First-principles data

an intermediate of the gas-phase oxidative addition RhH(PF3)3 + H2 → RhH3(PF3)3, singlet, with both the old and the new bonds by ωB97M-V//ωB97X-D3(BJ) (remark: not checked against measurements) => H_rel (298 K, separated reactants as zero) -36.6 kJ mol⁻¹
gas-phase dissociative ionization e⁻ + GaCl3(SMe2) → GaCl2(SMe2)⁺ + Cl + 2 e⁻ by CCSD(T)//ωB97X-D3(BJ) (remark: not checked against measurements) => thermodynamic threshold energy at 0 K 10.89 eV
second intermediate in the aqueous cleavage of the Hf-O bond of Hf(OH)3-OTi(OH)3 (a cluster model of doped or mixed HfO2) by HF, 3 further explicit waters, etchant at 1 mol/L, a path on which the metal first binds the new group; at this point: with the bond whole and a new group other than water on the metal by ωB97M-V/SMD//B3LYP-D4 => Hf-O WBO (bond to leaving group) 0.48
fourth intermediate in the aqueous cleavage of the Si-N bond of Si(SiH3)2(NH2)-NHSiH3 (a cluster model of silicon-rich nitride) by OH⁻, 3 further explicit waters, etchant at 1 mol/L, associative path; at this point: adduct by ωB97M-V/SMD//B3LYP-D4 => Si-N WBO (bond to leaving group) 0.41, intrinsic atomic orbital (IAO) charge on the Si center 1.15 e, net atomic charge of the leaving N from IAO population analysis -0.95 e
Si3H8* + Cl* → SiH3SiH2SiH2* + HCl* on Si-terminated Mo3Si(110) with a Cl precoverage of 8.9 per nm², 1.35 nm² cell by harmonic transition-state theory on r2SCAN+rVV10//rev-vdW-DF2 (remark: the same calculation in rev-vdW-DF2 missed its lab check on clean surfaces' barriers; the layer rearranges into a higher form than its reference, and a lower one may exist; the barrier may be too high, as the path starts above the reactants' lowest state) => log10 of the forward rate constant in site⁻¹ s⁻¹ at 200 °C and unit coverages -27.5, log10 of the forward rate constant in site⁻¹ s⁻¹ at 300 °C and unit coverages -21.0, log10 of the forward rate constant in site⁻¹ s⁻¹ at 400 °C and unit coverages -16.5
AlH2(acac)* → AlH2* + acac* step on the Al-terminated (100) facet of NiAl, acac: acetylacetonate by RPBE//rev-vdW-DF2 (remark: this method puts whole depositions too far uphill; a bond is so stretched that an adsorbate may be little more than its pieces) => reaction energy with each species adsorbed separately 0.09 eV
diamond-cubic Ge [Fd-3m], Y on Ge's site, charge -1, Y relaxed off the site by PBEsol (partly with r2SCAN force constants) + T-matrix (remark: not checked against measurements; from a small supercell, whose images affect the defect strongly; the host's gap nearly or wholly closes in this functional; rough, as an atom is too loosely held to be harmonic; rough, as it relaxed to another structure than r2SCAN's; that move may be an artifact of one k-point; rough, as its distortion may be an artifact of one k-point) => lowest-lying phonon scattering resonance frequency, phase-shift derived, sharp or broad 0.86 THz
Si2 Ti1 [Fddd, #70], randomly distributed substitutional Cl on Si sites, 2.9 per 100 lattice sites, or 4% of the Si sites by DFT-PBEsol => N(EF) 0.30 states/(eV atom)
In/F co-substituted rutile TiO2 (1 Ti-site In and 1 O-site F per 16 f.u.), lowest arrangement found, stress-free, space group Cm, the ideal rutile cell's axes a ≤ b by r2SCAN+rVV10 (remark: not checked against measurements) => lattice constant a 4.608 Å, unit-cell dimension b 4.608 Å, lattice parameter c 2.972 Å, cell volume divided by the number of formula units 31.56 Å^3, max. cell-angle deviation from 90° 0.4 °
wurtzite AlN [P63mc, #186], arsenic interstitial, neutral, 1 unpaired electron by DFT-HSE06 => smallest eigenvalue of the on-site force-constant matrix of As 5.4 eV/Å², intermediate principal value of the onsite force-constant tensor Φii of the arsenic atom 26.3 eV/Å², on-site spring constant k_max of arsenic in the direction of greatest stiffness 38.1 eV/Å²
bilayer of HfSSe (S-Hf-Se from the bottom) on HfSSe (Se-Hf-S from the bottom) sliding from AcB CaB to AcB AbC stacking, sites lettered from the bottom, anions in capitals by rev-vdW-DF2 (remark: the same calculation in r2SCAN+rVV10 missed its lab check; sensitive to the choice of valence shells) => shear soliton width (Frenkel-Kontorova model) 4.64 nm
the reaction SiH3Cl* → SiH3* + Cl* on Si-terminated NiSi2(111) precovered with 7.8 CO per nm², 1.15 nm² cell by rev-vdW-DF2 (remark: this method missed its lab check on clean surfaces' barriers; the layer has a lower arrangement that the search missed; the surface itself rearranges; counts from the reactant's rearranged layer; the top may be too high, as its layer is in a higher form than the reactant's; the layer is metastable) => apparent activation energy relative to the gas-phase reactant 0.77 eV
Ni [Fm-3m, #225], freestanding 1.4-nm-thick (111)-oriented thin film, 7 atomic layers by DFT-PBEsol (remark: not checked against measurements) => energy per atom relative to the bulk crystal at 0 K 0.212 eV atom⁻¹, effective surface energy γ_eff at 0 K (excess energy per nominal area) 2.30 J m-2
amorphous mixed oxide of indium, gallium and zinc in the atomic proportions 2:1:2, In atom (neighbours O at 2.04, 2.15, 2.30, 2.34 and 2.39 Å; H at 1.85 Å; nearest metal Zn at 3.03 Å; 1.85 Å from the defect) at an O vacancy holding two H (charge 0; as two H on metals; the missing O was bonded to 2 In and 1 Zn; nearest metals Zn at 2.0 Å, In at 2.1 Å, Zn at 2.9 Å, In at 3.1 Å and Zn at 3.4 Å) by LAK on r2SCAN geometries (remark: such values missed their lab check, which had only other elements; a learned potential made the glass; includes a lasting rearrangement of the glass) => ¹¹⁵In nuclear quadrupole coupling constant (C_Q) -385 MHz, electric-field-gradient (EFG) asymmetry η 0.44
dissociation of adsorbed CH3CH2OH into adsorbed CH3CH2O and H on F-precovered Rh(111) (9.9 F atoms per nm²), 1.01 nm² cell by optB88-vdW//rev-vdW-DF2 (remark: the same calculation in rev-vdW-DF2 missed its lab check on clean surfaces' barriers; the barrier may be too high, as the path starts above the reactants' lowest state) => Ea from the adsorbed reactant 2.13 eV, Ea,rev (from separately adsorbed products) 1.30 eV, apparent activation energy relative to the gas-phase reactant 0.36 eV, ETS(covered) − ETS(clean), both relative to the gas phase 0.33 eV
an O vacancy near the interface of SiO2 on the polar faces of GaN, 6.1 Å into the amorphous SiO2 from interface 1, the Ga face, (0001), of GaN against SiO2, total charge 0, reaction: Si-Si + HF → Si-F + H-Si by HISS + transition-state theory with a kT/h prefactor (remark: one path at one site in one model; may include a change elsewhere in the stack; not checked against measurements) => log10 kf (kf in s⁻¹, ZPE-corrected) at 125 °C 0.2, log10 kf (kf in s⁻¹, ZPE-corrected) at 400 °C 5.6, log10 of the backward rate constant in s⁻¹, including ZPE correction, at 125 °C -40.4, log10 of the backward rate constant in s⁻¹, including ZPE correction, at 400 °C -18.4
the reaction CH3CH(CH3)OH* → CH3CH(CH2)OH* + H* on Ir(111) precovered with 1.9 (Cp) per nm², 1.61 nm² cell by optB88-vdW//rev-vdW-DF2 (remark: the same calculation in rev-vdW-DF2 missed its lab check on clean surfaces' barriers; the layer has a lower arrangement that the search missed) => Ea from the adsorbed reactant 0.88 eV, apparent activation energy relative to the gas-phase reactant 0.11 eV
ZrO2(-111) (monoclinic, fluorinated surface, 18.0 F/nm²), reaction Zr* + 4 F* + 2 CH3SH(g) → Zr vacancy + ZrF2(SCH3)2(g) + 2 HF(g) at a top Zr atom (originally bonded to 6 F; already out on the surface, 6.4 Å from its lattice site), in a rebuilt form of the surface, 1.33 nm² cell by RPBE//r2SCAN+rVV10 (remark: r2SCAN+rVV10 missed its lab check on which materials etch; the surface has many rebuilt forms, and lower ones may exist; the surface is metastable, as it has a lower form) => overall reaction energy, normalised to the number of atoms removed 2.93 eV
substitutional fluorine impurity (F_O) in an amorphous oxide of In and Ga in the atomic ratio 1:1, at an O site originally bonded to In at 2.05 Å, In at 2.06 Å, In at 2.09 Å by DFT-r2SCAN (remark: a learned potential made the glass; not checked against measurements; one site in one model) => Fermi level, counted upwards from the conduction band minimum, at which the ion takes two electrons and parts into a neutral O vacancy and a distant ion (charge +1) 0.57 eV
Si(100)-(2×1) with one Si–OH and one Si–H on every dimer (same-side OH ordering along the row), reaction O-H* + O-SiH3* → (O)2SiH2* + H2 (later ligand exchange; following O-H* + SiH3(NiPr2) → O-SiH3* + HNiPr2; the grafted Si is bonded to one O of the surface), 1.18 nm² cell by r2SCAN+rVV10 (remark: not checked against measurements; may be largely strain) => reaction energy to the separated products -0.60 eV, ΔE_rxn to the adsorbed products, prior to product desorption -0.64 eV, desorption energy of the gas-phase product 0.04 eV
gaseous IrI2, name: iridium diiodide by binary-encounter-Bethe (BEB) theory on G0W0 levels//ωB97X-D3(BJ) (remark: not checked against measurements) => electron-impact total ionization cross section (TICS) at 70 eV 17.1 Å², electron-impact total ionization cross section (TICS) at 100 eV 15.9 Å², electron-impact total ionization cross section (TICS) at 200 eV 11.9 Å², electron-impact total ionization cross section (TICS) at 500 eV 6.71 Å², electron-impact total ionization cross section (TICS) at 1000 eV 4.00 Å²
N1 Ta1 [P-62m, #189], silicon diffusing by the vacancy mechanism, on Ta's site, paired with a vacancy of Ta by optB86b-vdW on r2SCAN geometries (remark: the same calculation in r2SCAN missed its lab check; may not be converged with the cell's size) => activation energy of diffusion at a fixed vacancy concentration 3.84 eV
3C-SiC, iron at the carbon position, charge +3, 3 unpaired electrons, Fe relaxed off the site, like an interstitial beside a vacancy, no free-carrier scattering, 1e20 defects/cm³ by r2SCAN + T-matrix and Boltzmann transport (remark: this method missed its lab check on dopants that give free carriers; the defect's scattering is probably a little low; leaves out scattering by the defect's spin or reorientation; may not be converged in the phonon mesh) => LTC at 300 K with the defect modelled solely by changes in interatomic force constants 211 W m⁻¹ K⁻¹
layered hexagonal (held flat) Al0.75Sc0.25N with Si on 6.25% of the cation sites and compensating vacancies on 2.08% of the cation sites, clamped to the wurtzite phase's (0001) plane at -3% biaxial strain, one quasi-random Al32Sc12Si3N48 cell by HSE06 on r2SCAN+rVV10 geometries (remark: this method missed its lab check) => calculated band gap (counting any defect levels) 3.3 eV